| crystal | symmetry | theory | result |
|---|---|---|---|
| CsScI3 | P63/mmc | r²SCAN | volumetric mass density 4.50 g/cm3; decomposition energy ΔE_d (compound minus competing phases) 0 meV per atom; cohesive energy 3.23 eV atom⁻¹; density of states at the Fermi energy 0.42 per eV per atom |
| Sr7PdZn | C2/m | r²SCAN | volumetric mass density 3.26 g/cm3; cohesive energy 2.18 eV atom⁻¹ |
| Rb2Mn2Pd3Br12 | P21/m | r2SCAN+U+rVV10 | volumetric mass density 4.37 g/cm3; decomposition energy ΔE_d (compound minus competing phases) 48 meV per atom |
| LiPdGaF6 | P-31c | r²SCAN | volumetric mass density 4.83 g/cm3; decomposition energy ΔE_d (compound minus competing phases) -6 meV per atom; cohesive energy 4.02 eV atom⁻¹ |